* Rb2NiF6 (rubidium hexafluoronickelate(IV)) (Fm-3m), +3% biaxial (001) strain at constant perpendicular cell length: PBEsol (remark: doubtful) average electron effective mass 3.66 m₀
* Ga4HfO8 (C2/m), at the lattice parameters of Ga4GeO8: PBEsol average electron effective mass 0.34 m₀
* KMgSb (P4/nmm), under biaxial strain of -1.5% in the (001) plane: PW91 average electron effective mass 0.29 m₀
* GeO8Ti3 (P312), uniaxially strained by -4.5% along [0001]: GFN1-xTB (tight binding) average electron effective mass 2.27 m₀